DFT results

At the PET-OMat-S (machine-learned potential) level, monoclinic ordered W$_{0.5}$Mo$_{0.5}$P$_{0.5}$As$_{1.5}$ in Cm, monoclinic (remark: without LO-TO splitting) shows a highest-frequency Γ mode without LO–TO splitting of 362 cm^-1.

According to MACE-MPA-0 (machine-learned potential), trigonal Fe$_2$In$_3$ in P-3m1, trigonal (remark: without LO-TO splitting) has a highest-frequency Γ mode without LO–TO splitting of 207 cm^-1.

According to MACE-MPA-0 (machine-learned potential), rhombohedral Sc$_4$NiAu$_2$Ga in R-3m, rhombohedral (remark: without LO-TO splitting) has a highest-frequency Γ mode without LO–TO splitting of 198 cm^-1.

At the PET-OMat-S (machine-learned potential) level, monoclinic ordered Hf$_2$PdAs$_{0.75}$P$_{0.25}$ in Cm, monoclinic (remark: without LO-TO splitting) shows a highest-frequency Γ mode without LO–TO splitting of 313 cm^-1.

According to PET-OMat-S (machine-learned potential), Mo7Al in Fm-3m (remark: without LO-TO splitting) has a highest-frequency Γ mode without LO–TO splitting of 324 cm^-1.

According to HSE06 hybrid DFT, hexagonal YRu$_2$Cu$_3$ in P6/mmm, hexagonal (remark: without LO-TO splitting) has a highest-frequency Γ mode without LO–TO splitting of 299 cm^-1.

According to MACE-MPA-0 (machine-learned potential), Rh3Ni7 in C2/m (remark: without LO-TO splitting) has a highest-frequency Γ mode without LO–TO splitting of 231 cm^-1.

At the PET-OMat-S (machine-learned potential) level, CsRhS2 in R-3m (remark: without LO-TO splitting) shows a highest-frequency Γ mode without LO–TO splitting of 299 cm^-1.

At the EAM (force field) level, orthorhombic Fe$_5$PdNi$_6$ in Immm, orthorhombic (remark: without LO-TO splitting) shows a highest-frequency Γ mode without LO–TO splitting of 289 cm^-1.

At the r2SCAN+rVV10 level, rhombohedral PoSe$_2$ in R-3m, rhombohedral (remark: without LO-TO splitting) shows a highest-frequency Γ mode without LO–TO splitting of 201 cm^-1.

At the EAM (force field) level, tetragonal Fe$_5$Pt$_4$Ni in P4/mmm, tetragonal (remark: without LO-TO splitting) shows a highest-frequency Γ mode without LO–TO splitting of 293 cm^-1.

At the DFT (PBEsol) level, trigonal Al$_3$P$_2$As in P3m1, trigonal (under 1 GPa) (remark: without LO-TO splitting) shows a highest-frequency Γ mode without LO–TO splitting of 440 cm^-1.